Task: estimate the HSE06 hybrid DFT result for Sc2AlGaO6 (space group R3, No. 146) (+2.4% biaxial strain in the (0001) plane).
Answer: calculated E_gap 5.63 eV

In experiments on GeTe (amorphous), the optical gap is 0.7 eV (298 K, Tauc gap).
Task: estimate the GW (G₀W₀@PBEsol) result for rock salt germanium(II) telluride (remark: doubtful: the gap is so narrow that the bands may be crossed or inverted).
Answer: calculated E_gap 0.12 eV

Task: estimate the HSE06@PBE result for Ga3PAs2 (space group Imm2) (+3.38% shear strain between [010] and [100]).
Answer: calculated E_gap 1.63 eV

Q: What does RPBE give for SrCaTiMnO6 (space group Pmmm) (+0.75% biaxial strain in the (001) plane) (remark: doubtful: so small a gap may close between the k-points)?
A: The calculated E_gap is 0.07 eV.

Q: What does DFT (PBEsol) give for rhombohedral lanthanum oxide fluoride (space group R-3m, No. 166)?
A: The calculated E_gap is 4.24 eV.

Task: estimate the DFT (PBEsol) result for CoCuSn2 (space group P-3m1) (-1% biaxial strain in the (11-20) plane).
Answer: calculated E_gap 0.00 eV

When MgTiO3 (geikielite, R-3) is measured, the band gap is 3.7 eV.
Task: estimate the PBE+U result for LiNbO3-type MgTiO3 (space group R3c).
Answer: calculated E_gap 3.73 eV

Q: What does r2SCANh give for InAl2N3 (space group P3m1, No. 156)?
A: The calculated E_gap is 2.27 eV.

Q: What does HSE06@PBE give for GaAlNP (space group Cm, No. 8) (-2% biaxial strain in the (010) plane)?
A: The calculated E_gap is 1.14 eV.

Q: What does HSE06@PBE give for Al3GaSb2As2 (space group Fmm2) (+1.6% biaxial strain in the (001) plane, other dimensions held)?
A: The calculated E_gap is 0.98 eV.

Q: What does DFT (PBEsol) give for ZrGeN2 (space group R-3m, No. 166)?
A: The calculated E_gap is 0.00 eV.

Task: estimate the DFT (PBEsol) result for YScTa2O8 (space group P2, No. 3) (+1% uniaxial strain along [010]).
Answer: calculated E_gap 4.12 eV

Q: What does revPBE give for Pb3ZrTi2O9 (space group Pmm2, No. 25) (-4.5% biaxial strain in the (010) plane)?
A: The calculated E_gap is 1.90 eV.

When Si0.5Ge0.5 (alloy, amorphous) is measured, the optical gap is 1.45 eV (film, hydrogenated a-Si,Ge:H, about 50 at.% Ge, glow discharge, Tauc plot).
Task: estimate the HSE06@PBE result for wurtzite SiGe (space group P6_3mc, No. 186) (at 2 GPa).
Answer: calculated E_gap 0.93 eV

Task: estimate the HSE06@PBE result for a sheet of In3GaTe4.
Answer: calculated E_gap 2.13 eV

Q: What does AM05 give for ZrV5CN5 (space group P3m1, No. 156) (+2% biaxial strain in the (0001) plane)?
A: The calculated E_gap is 0.00 eV.

Experiment gives unstrained CrB (orthorhombic, Bf type, Cmcm) a band gap of 0 eV (metallic, no gap).
Task: estimate the DFT (PBEsol) result for CrB (chromium monoboride) (space group Cmcm, No. 63) (+2% uniaxial strain along [010], other dimensions held).
Answer: calculated E_gap 0.00 eV

Q: What does r2SCAN meta-GGA give for Mo3WS8 (space group Imm2, No. 44) (+1.5% biaxial strain in the (010) plane)?
A: The calculated E_gap is 0.80 eV.

Task: estimate the DFT (PBE) result for TaNbN2 (space group Cm, No. 8).
Answer: calculated E_gap 0.51 eV

Measurements on unstrained CaCuO2 (P4/mmm) find a band gap of 1.5 eV.
Q: What does DFT (PBEsol) give for CaCuO2 (space group Cmme, No. 67) (on the lattice of CaAgO2)?
A: The calculated E_gap is 0.00 eV.

In experiments on K3Sb (P63/mmc), the band gap is 1.1 eV (α).
Task: estimate the DFT-LDA result for K3Sb (tripotassium antimonide) (space group P6_3/mmc, No. 194).
Answer: calculated E_gap 0.47 eV

Q: What does DFT (PBE) give for IrCoSi2 (space group P2_1, No. 4) (-2.4% uniaxial strain along [001])?
A: The calculated E_gap is 0.00 eV.

Q: What does GW (G₀W₀@PBE) give for Ca2OsH6 (space group Fm-3m, No. 225)?
A: The calculated E_gap is 4.25 eV.

Q: What does DFT (PBE) give for Ti3V3Al2C4 (space group P3m1) (on the lattice of Ti3Nb3Al2C4)?
A: The calculated E_gap is 0.00 eV.